Simulation summary

DFT-r2SCAN gives Cu$_{2}$LaTlF$_{8}$ in I422 a mean atomic volume of 15.5 Å³/atom.
r²SCAN shifted to the HSE06 gap predicts that GaScZn$_{3}$O$_{6}$ in R3m has a refractive index in the long-wavelength limit of 1.91, a high-frequency dielectric constant ε$_{∞}$ of 3.66, a real part of the complex refractive index at 589 nm of 1.96, an optical birefringence (λ → ∞) of 0.018, a 589 nm birefringence of 0.020 and an Abbe number V$_{d}$ of 27.
DFT-r2SCAN gives AlZn$_{12}$Ag$_{6}$ in R-3 a lightness (L*) of 90, a redness (a*) of 0.00, a b* (CIELAB color) of 1 and a C* (CIELAB color) of 1.
r²SCAN+rVV10 gives Rb2PbRhCl8 in P-1 a m$_{e}$* along b of 1.1 mₑ.
DFT-r2SCAN gives VGa$_{3}$Li$_{2}$O$_{8}$ in P1 a Ga 4s orbital occupancy per atom of 0.5, an occupied Ga 4s band center relative to the valence band maximum of -5.08 eV, a Ga 4p orbital occupancy per atom of 0.8, an occupied Ga 4p band center relative to the valence band maximum of -3.07 eV, a V 3d orbital occupancy per atom of 2.9 and an occupied V 3d band center relative to the valence band maximum of -3.88 eV.
DFT-r2SCAN predicts that Fe$_{4}$Ti$_{3}$As$_{4}$ in Pm has a Fermi-level density of states of 0.40 per eV per atom.
r²SCAN+rVV10 predicts that Sr$_{4}$Te$_{3}$S in P2/c has a pressure derivative of the band gap of -64.8 meV/GPa, a calculated hydrostatic deformation potential of the gap (dE_g/dlnV) of 2.58 eV, a calculated slope of the minimum direct gap vs. ln(V/V$_{0}$) of 2.58 eV and a modulus of hydrostatic compression of 39.8 GPa.
DFT-r2SCAN gives Pt$_{8}$CoCr$_{2}$ in C2/m a Cr 3d projected DOS at the Fermi level (states/eV per Cr atom) of 1.06, a Co 3d projected DOS at the Fermi level (states/eV per Co atom) of 0.57 and a Pt 5d projected DOS at the Fermi level (states/eV per Pt atom) of 0.80.
DFT-r2SCAN predicts that La2Ni3AgSb4 in P-4m2 has a La 5d projected DOS at the Fermi level (states/eV per La atom) of 0.30, a La 4f projected DOS at the Fermi level (states/eV per La atom) of 0.10, a Ni 3d projected DOS at the Fermi level (states/eV per Ni atom) of 0.47, an Ag 4d projected DOS at the Fermi level (states/eV per Ag atom) of 0.057, a Sb 5s projected DOS at the Fermi level (states/eV per Sb atom) of 0.024 and a Sb 5p projected DOS at the Fermi level (states/eV per Sb atom) of 0.25.
DFT-HSE06 gives Sr$_{5}$Ge$_{2}$Te$_{2}$ in Cmce a calculated direct band gap of 1.37 eV, a calculated band gap with SOC of 1.34 eV and a calculated E$_{g}$^dir (with SOC) of 1.37 eV.
r²SCAN+rVV10 predicts that C$_{38}$H$_{38}$O$_{4}$ in P-1 has a ΔE$_{f}$ of -0.14 eV per atom.
DFT-r2SCAN gives Ga$_{3}$Pd$_{2}$RhSc$_{3}$ in P-62m a Sc 3d orbital occupancy per atom of 1.8, an occupied Sc 3d band centre relative to E$_{F}$ of -2.22 eV, a Rh 4d orbital occupancy per atom of 8.4, an occupied Rh 4d band centre relative to E$_{F}$ of -2.67 eV, a Pd 4d orbital occupancy per atom of 9.2 and an occupied Pd 4d band centre relative to E$_{F}$ of -3.72 eV.
DFT-r2SCAN predicts that AlNbRu$_{2}$ in P4/mmm has an ε$_{1}$ at 633 nm of 21 and an absorptive part ε$_{2}$ of the complex permittivity for 633 nm light of 29.
r²SCAN+U gives MoTi$_{2}$Ba$_{3}$O$_{9}$ in C2/m a nearest-neighbour Ti–O distance of 1.94 Å, a nearest-neighbour Mo–O distance of 2.02 Å and a nearest-neighbour Ba–O distance of 2.83 Å.
r²SCAN+rVV10 gives La3MgN in Cmmm a Fermi-level density of states of 0.82 per eV per atom.
DFT-r2SCAN gives Ca2Cu3AgP4 in P-4m2 an absorption cross section per particle volume (C$_{abs}$/V) for a small sphere immersed in water, 400 to 700 nm of 16 μm²/μm³ and an absorption cross section per particle volume (C$_{abs}$/V) for a small sphere immersed in water, 700 to 1350 nm of 8.0 μm²/μm³.